DFT results

compound, symmetry, theory, remark, highest Γ-point phonon frequency [cm^-1]
HgSiN2, I-42d, r2SCAN meta-GGA, without LO-TO splitting, 932
Nb4Mo3Ni, Pmmm, MACE-MPA-0 (machine-learned potential), without LO-TO splitting, 243